Simulation summary

| Compound | Symmetry | Case | Method | Remark | Result |
|---|---|---|---|---|---|
| vacant O site with NH introduced, located close to where amorphous SiO$_2$ meets amorphous InGaZnO$_4$ in model 2 | - | 1.2 Å into the a-InGaZnO$_4$ from interface 1 | HSE06 hybrid DFT | one site in one model; not checked against measurements | binding energy (positive if bound) relative to a free NH radical (charge +1 before and after) 3.57 eV; binding energy (positive if bound) relative to a free NH radical (charge 0 before and after) 5.23 eV |
| HNMe2 adsorbed on amorphous InGaZnO4 with 6.9 OH per nm² | - | 0.86 intact molecules per nm² | r2SCAN+rVV10 | one small patch, and a learned potential made the glass; the surface is metastable, as it has a lower form | net Bader charge on the adsorbate 0.10 e; vacuum level shift on adsorption -0.57 eV |
| clean Ru(0001) | - | Mo(C6H6)2 adsorbed, 1.01 nm² surface unit cell | rev-vdW-DF2//r2SCAN+rVV10 | this method missed its lab check on desorption; a structure isn't fully relaxed; crowded by its periodic images; the adsorbed molecule has a nearly broken bond | molecular adsorption energy (negative if bound) -3.97 eV |
| indium gallium oxide (amorphous, 1 In per 1 Ga) | - | H atom (of a hydroxyl; nearest O at 1.001 and 1.61 Å; its O has Ga at 1.98 Å (which has 5 O), Ga at 2.04 Å (5 O), In at 2.44 Å (5 O)) at interstitial H (charge -1; as a hydroxyl; nearest metals Ga at 2.4 Å, Ga at 2.5 Å, Ga at 2.5 Å, Ga at 2.8 Å and In at 2.9 Å) | r2SCAN meta-GGA | such values missed their lab check, which had only other elements; a learned potential made the glass; it may ionize in a larger cell; metals trap two of the electrons, and in HSE06 such forms are almost never as stable as charge +1; includes a lasting rearrangement of the glass | quadrupole coupling C_Q of ²H 0.186 MHz; field-gradient asymmetry η 0.04 |
| α-cristobalite SiO2(101) with 4.9 single silanols per nm² | - | reaction O-H* + SiH3(NSi2H6) → O-SiH3* + disilazane (first ligand exchange), 1.63 nm² cell | transition-state theory on ωB97M-V//r2SCAN+rVV10 with a CCSD(T) cluster correction | r2SCAN+rVV10 missed its lab check on barriers | log10 of the rate constant of crossing the barrier in s⁻¹ (from the adsorbed state, 300 °C) 3.7; log10 of the rate constant of crossing the barrier in s⁻¹ (from the adsorbed state, 400 °C) 4.8 |
| zirconium niobium phosphide (ZrNbP) | Pnma | geometry optimized at the r²SCAN level, axis convention b < a < c | LAK + Boltzmann transport with a constant mean free path | the same calculation in r2SCAN missed its lab check | apparent carrier density from the size of the mean Hall coefficient at 295 K 1.53 ×10²² cm⁻³; Hall mobility at 295 K per nm of mean free path 2.03 cm²/(V s) |
| silicon (Si) | Fd-3m | uniaxial strain ε$_{zz}$, z ⊥ (100), ε$_{xx}$ = ε$_{yy}$ = ε$_{xy}$ = 0 | RPBE | - | true tensile stress (at 1.2% tensile strain) 1.77 GPa; true tensile stress (at 3% tensile strain) 4.35 GPa; true tensile stress (at 6% tensile strain) 8.42 GPa; true tensile stress (at 9% tensile strain) 12.2 GPa; true tensile stress (at 12% tensile strain) 15.6 GPa; true tensile stress (at 15% tensile strain) 18.6 GPa |
| gaseous SMe⁻ | - | singlet, anion of: methanethiyl radical | ωB97X-D3(BJ) | - | C-H bond length 1.098 Å; C-S distance 1.823 Å |
| gaseous SiH3(tBu) | - | name: (tert-butyl)silane | binary-encounter-Bethe (BEB) theory on Hartree-Fock orbitals with an ωB97M-V threshold | not checked against measurements | electron-impact ionization rate coefficient (Maxwellian electrons, kT = 2 eV) 2.4e-16 m³/s; electron-impact ionization rate coefficient (Maxwellian electrons, kT = 3 eV) 2.3e-15 m³/s; electron-impact ionization rate coefficient (Maxwellian electrons, kT = 5 eV) 1.7e-14 m³/s; electron-impact ionization rate coefficient (Maxwellian electrons, kT = 10 eV) 9.8e-14 m³/s |
| rhodium (Rh) | Fm-3m | substitutional Li | RPBE on r2SCAN geometries | not checked against measurements | solution energy (against bulk Li) -0.17 eV |
| amorphous HfO2 with 6.7 OH per nm² | - | reaction O-H* + Hf(NEtMe)4 → O-Hf(NEtMe)3* + HNEtMe (Hf(NEtMe)4 = tetrakis(ethylmethylamido)hafnium) at a full inhibitor layer of butylphosphonic acid (bound by BuPO3H2 + OH* → PC4H10O3* + H2O; 3.3 per nm²), 1.19 nm² cell | optB88-vdW//r2SCAN+rVV10 | not checked against measurements; a structure isn't fully relaxed; from a constrained structure, not a true saddle; one patch of a glass that a learned potential made; other bonds change too | transition-state energy (relative to the separated reactants) 3.38 eV; activation barrier (from the adsorbed state) 4.49 eV; shift of the transition-state energy by the inhibitor (inhibited less uninhibited surface, each at its best site) 5.56 eV |
| an isolated pair of neutral He and Os atoms | - | lowest electronic state found, head-on collision, by centre-of-mass energy | scalar-relativistic ωB97M-V | not checked against measurements; lacks spin-orbit coupling, which matters here | distance of closest approach (at 1 eV) 1.853 Å; distance of closest approach (at 3 eV) 1.363 Å; distance of closest approach (at 10 eV) 1.112 Å; distance of closest approach (at 30 eV) 0.897 Å; distance of closest approach (at 100 eV) 0.663 Å |